Computed values

With DFT (r2SCAN), we obtain for La3Si (space group Cmcm) a largest spin moment within a sphere of 0.16 μB. Calculations on Sc₃MnGa₃Ge₂ (space group P6̄2m) with DFT (r2SCAN) yield a largest spin moment within a sphere of 3.05 μB. Calculations on RaLa2MnS5 (space group I4/mcm) with r²SCAN+rVV10 yield a largest spin moment within a sphere of 3.99 μB. Calculations on Tl₂UGeS₄ (space group P2/m) with r²SCAN+rVV10 yield a largest spin moment within a sphere of 1.89 μB. With DFT (r2SCAN), we obtain for Gd2OSe2 (space group Pnma) a largest spin moment within a sphere of 6.87 μB, a mean spin splitting in the top 1 eV of filled states of 0.010 eV, a mean spin splitting in the bottom 1 eV of empty states of 0.003 eV and a best other order less best altermagnet of 0.1 meV per magnetic atom. Calculations on Ce2Pt2In (space group P4/mbm) with DFT (r2SCAN) yield a largest spin moment within a sphere of 0.80 μB and a best other order less best altermagnet of -7.6 meV per magnetic atom. With DFT (r2SCAN), we obtain for FeU₂S₅ (space group C2/c) a largest spin moment within a sphere of 3.41 μB, a mean spin splitting in the top 1 eV of filled states of 0.042 eV, a mean spin splitting in the bottom 1 eV of empty states of 0.028 eV and a best other order less best altermagnet of 2.8 meV per magnetic atom. Calculations on Fr₂KCrH₆ (space group Fm3̄m) with DFT (r2SCAN) yield a largest spin moment within a sphere of 2.22 μB. Calculations on C₂H₉FeNO₇P₂ (space group P1̄) with r²SCAN+U+rVV10 yield a largest spin moment within a sphere of 3.44 μB. With r²SCAN+U, we obtain for K₃Co₂Cl₂F₅ (space group Imm2) a largest spin moment within a sphere of 2.61 μB and a best other order less best altermagnet of -27 meV per magnetic atom. Calculations on YCoC₂ (space group Cc) with DFT (r2SCAN) yield a largest spin moment within a sphere of 0.30 μB. Calculations on Sr2TiTaO6 (space group P-1) with r²SCAN+U yield a largest spin moment within a sphere of 0.64 μB. With r²SCAN+rVV10, we obtain for C₃₂H₃₀Mn₂N₂O₁₀ (space group P1̄) a largest spin moment within a sphere of 4.17 μB. With DFT (r2SCAN), we obtain for Mg₆MnRh₅ (space group Cmmm) a largest spin moment within a sphere of 4.09 μB. With r²SCAN+U, we obtain for Fe₁₂O₁₃ (space group P1) a largest spin moment within a sphere of 3.92 μB. With r²SCAN+U, we obtain for Sr₂CoCmO₆ (space group P1̄) a largest spin moment within a sphere of 5.15 μB. Calculations on NiTeO2 (space group R-3m) with r²SCAN+U yield a largest spin moment within a sphere of 1.69 μB. With DFT (r2SCAN), we obtain for Y2ZrCo2 (space group P4/mbm) a largest spin moment within a sphere of 1.06 μB and a best other order less best altermagnet of -25 meV per magnetic atom. Calculations on FeCu₂Zn₈ (space group C2/m) with DFT (r2SCAN) yield a largest spin moment within a sphere of 2.50 μB. With r²SCAN+U, we obtain for CsFe(SeO4)2 (space group P-3m1) a largest spin moment within a sphere of 4.05 μB. Calculations on LiMnBO₃ (lithium manganese borate) (space group P6̄) with r²SCAN+U yield a largest spin moment within a sphere of 4.14 μB. Calculations on ZnFe2F6 (space group P21/c) with r²SCAN+U yield a largest spin moment within a sphere of 3.44 μB and a best other order less best altermagnet of -0.2 meV per magnetic atom. Calculations on CrMo2Te2Se4 (space group Pc) with r²SCAN+rVV10 yield a largest spin moment within a sphere of 2.83 μB. Calculations on MnInCrO4 (space group Imma) with r²SCAN+U yield a largest spin moment within a sphere of 4.06 μB and a best other order less best altermagnet of -2.9 meV per magnetic atom. With DFT (r2SCAN), we obtain for Ba4Ru3OsO12 (space group R-3m) a largest spin moment within a sphere of 1.01 μB. Calculations on Mn₃GeS₇ (space group P1) with r²SCAN+rVV10 yield a largest spin moment within a sphere of 3.48 μB. With DFT (r2SCAN), we obtain for CuZnF5 (space group P21/c) a largest spin moment within a sphere of 1.17 μB and a best other order less best altermagnet of -9.6 meV per magnetic atom. With DFT (r2SCAN), we obtain for Ti₄Cr₂In₅ (space group P2/m) a largest spin moment within a sphere of 2.58 μB. With DFT (r2SCAN), we obtain for Ca₃Fe₂Ni₄ (space group C2/m) a largest spin moment within a sphere of 2.93 μB. Calculations on Cu₃ZnW₄O₁₆ (space group P1) with r²SCAN+U yield a largest spin moment within a sphere of 0.74 μB. Calculations on Nb6W5Fe (space group Immm) with DFT (r2SCAN) yield a largest spin moment within a sphere of 2.15 μB. With r²SCAN+U, we obtain for Co₂F₅ (space group Cc) a largest spin moment within a sphere of 3.06 μB, a mean spin splitting in the top 1 eV of filled states of 0.018 eV and a mean spin splitting in the bottom 1 eV of empty states of 0.018 eV.